Computed values

HSE06 (partly with r2SCAN force constants) + T-matrix and Boltzmann transport gives Ti on C's site in 3C-SiC (space group F-43m) (charge +1, 1 unpaired electron, Ti relaxed off the site, like an interstitial beside a vacancy, no free-carrier scattering, 1e20 defects/cm³) (remark: the same calculation in r2SCAN missed its lab check on dopants that give free carriers; the defect's scattering is probably a little low; leaves out scattering by the defect's spin or reorientation; may not be converged in the phonon mesh; from a small supercell, whose images affect the defect strongly) a lattice thermal conductivity at 300 K with a boundary scattering length of 20 nm of 25.2 W m-1 K-1, a lattice thermal conductivity at 300 K with a boundary scattering length of 100 nm of 47.0 W m-1 K-1 and a lattice thermal conductivity at 300 K with a boundary scattering length of 1000 nm of 76.0 W m-1 K-1.

PBEsol (partly with r2SCAN force constants) + T-matrix and Boltzmann transport predicts that an Er dopant on an In site in ZnInGaO4 (space group R3m) (ordered cell, neutral defect density 1e20 cm⁻³) (remark: the same calculation in r2SCAN missed its lab check; the real, disordered material conducts heat much less well) has a κph(300 K) along c of 15.5 W m-1 K-1.